Simulation summary

Q: What does r2SCAN with HSE06's shift give for a-Zn$_{24.7}$In$_{10.8}$Ga$_{9.4}$O$_{55.1}$ (remark: a learned potential made the glass)?
A: The n(633 nm) is 2.044.

Task: estimate the r2SCAN+rVV10 result for a-GeSbSeS (atomic ratio Ge:Sb:Se:S = 27:26:28:19) (remark: a learned potential made the glass).
Answer: density ρ 4.731 g/cm3, elastic modulus 27.1 GPa, average number of nearest neighbors per atom 2.83, mean bond distance 2.525 angstrom and ΔE$_{f}$ -0.115 eV/atom